Calculated properties

compound	space group	system	functional	mean outward relaxation of the nearest neighbours around the defect [Å]	maximum host-atom displacement [Å]
K2NaAg3C6N6	P-31m	neutral vacant Ag site, 36-atom cell	r2SCAN	0.192	0.917